- rhombohedral CNTi3 (space group R-3): PET-OMat-S (machine-learned potential) mean atomic volume 11.6 Å³ per atom
- monoclinic Ge2SSe3Sn2 (space group Pm), at 4.5 GPa: DFT (LDA) mean atomic volume 21.2 Å³ per atom